First-principles data

the gas-phase ligand exchange Cu(P(CH3)3)(acac) + Al(CH3)3 → Cu(P(CH3)3)(CH3) + Al(acac)(CH3)2, acac: acetylacetonate; ωB97M-V//ωB97X-D3(BJ); Eckart tunneling factor at the highest transition state (100 °C): 1; Eckart tunneling factor at the highest transition state (200 °C): 1; Eckart tunneling factor at the highest transition state (300 °C): 1; Eckart tunneling factor at the highest transition state (400 °C): 1
oxidative attack of H2O2 on the Ge–Se bond of the GeH2(OH)–SeGeH3 cluster model of GeSe in water, 3 additional explicit water molecules, 1 M etchant, stepwise oxidation; r2SCAN-D4/SMD//B3LYP-D4 (remark: this method missed its lab check; B3LYP-D4 and ωB97M-V disagree, so the saddle may be misplaced); Gibbs energy barrier at 25 °C (largest rise from the reactants or any minimum reached first): 71.6 kJ/mol; log10 of the Eyring rate per bond in s⁻¹ (25 °C, 1 mol/L of etchant): 0.2